First-principles data

Formula  System  Method  Remark  Initial-state Bader charge of N (no core hole) [e]  net Bader charge of the core-ionized nitrogen atom, core-hole charge included [e]
amorphous Si3N4 with 4.3 NH2 and 4.3 NH per nm²  surface N atom (bonded to H and Si, and to C of the adsorbate; 0.4 Å below the adsorbate-free surface's top heavy atom) beside reacted MeCHO (inserted into a surface Si-N bond), coverage 0.86 per nm²  r2SCAN on r2SCAN+rVV10 geometries  one small patch, and a learned potential made the glass; the surface is metastable, as it has a lower form; other products may be lower  -1.61  -1.41